compound	space group	case	functional	remark	result	observed
Y$_2$Sb	I4/mmm	Si atom occupying a Sb lattice site, 1 in 10	HSE	-	substitution energy E$_{sub}$ 1.03 eV	-
Sr2ScO3Cl	P4/nmm	-	GGA-PBEsol	-	electron band mass 0.49 m₀	-
Au$_2$Sb(0001) slab	P6$_3$/mmc	17.1 Å film	HSE	-	electronic DOS in a window of about ±0.2 eV centered on the Fermi energy 0.369 states/eV per atom	-
silver antimony sulfide(010) slab	P2/c	11.4 Å film	HSE12	-	calculated band gap 1.85 eV	bulk AgSbS2 (phase not stated): band gap = 1.72 eV
Sr2Ag3In6	P-62m	(10-10) surface, 14.6 Å film	AM05	doubtful: it includes the strain energy of another functional's geometry	surface formation energy 0.72 J m-2	-
CaLa$_5$Au$_6$	Immm	-	MACE-MPA-0 (machine-learned potential)	without LO-TO splitting	highest-frequency Γ mode without LO–TO splitting 138 cm-1	-
Sc$_4$Ir$_3$Ag(11$\bar{2}$0) slab	R$\bar{3}$m	9.1 Å film	r²SCAN	-	workfunction 3.91 eV	-
Zr$_2$CSi(100) slab	Pmn2$_1$	8.0 Å film	TM	doubtful: it includes the strain energy of another functional's geometry	surface formation energy 1.84 J m-2	-